Crystal	Space group	System	Method	Remark	Result
α-quartz SiO$_{2}$	P3$_{2}$21	F-F pair ($\mathrm{F_{O}}$–$\mathrm{F_{O}}$), charge 0, atom: F with 1 Si at 1.58 Å, part of the defect	PBEsol ΔSCF on r²SCAN geometries	such values missed their lab check, which had only other elements	core-level F 1s binding-energy shift (relative to F on O's site at charge +1) -3.70 eV
hydroxylated α-Al2O3(0001), with 15.3 bridging OH per nm²	-	F atom (bonded to Ta; accepting an H bond from O; one of 5 alike) of intact adsorbed TaF5, coverage 0.73 per nm²	HSE06 ΔSCF on r²SCAN+rVV10 geometries	not checked against measurements; a bond of the surface opens	core-level F 1s binding-energy shift (relative to F bonded to Ta in gaseous TaF5, 1.84 Å from its heavy neighbour) -3.29 eV
Si	-	F-S pair ($\mathrm{F_{i}}$–$\mathrm{S_{Si}}$), charge +1, atom: F with 1 Si at 1.62 Å, part of the defect	PBEsol ΔSCF on r²SCAN geometries	such values missed their lab check, which had only other elements; one k-point can split like atoms by about 0.3 eV	core-level F 1s binding-energy shift (relative to interstitial F at charge +1) -1.99 eV
pristine ($\bar{1}$11) facet of m-HfO$_{2}$	-	F atom (bonded to Hf of the surface; F-surface Hf 1.96 Å) of reacted NF3 (split into NO (with O from the slab, with no bond to the surface) and 3 × F (on Hf)), coverage 0.76 per nm²	HSE06 ΔSCF on r²SCAN+rVV10 geometries	not checked against measurements; other products may be lower	core-level F 1s binding-energy shift (relative to F bonded to N in gaseous NF3) -5.67 eV